With r²SCAN, we obtain for LuAgO2 in P63/mmc an n-type DOS effective mass of 0.59 m_0, an effective density of states in the conduction band at room temperature of 1.1e+19 cm^-3, an energy separation to the next conduction band of 1.23 eV, a mh* of 2.1 m_0, a hole density-of-states effective mass of 7.5 m_0 and an effective density of states at the valence band edge at room temperature of 5.2e+20 cm^-3. With r²SCAN, we obtain for CdIr2O6 in P-31m an n-type DOS effective mass of 9.9 m_0, an effective density of states in the conduction band at room temperature of 7.8e+20 cm^-3, a spacing of the two lowest conduction bands in the spin channel of the CBM of 0.00 eV, a mh* of 2.2 m_0, a hole density-of-states effective mass of 5.3 m_0 and an effective density of states at the valence band edge at room temperature of 3.1e+20 cm^-3.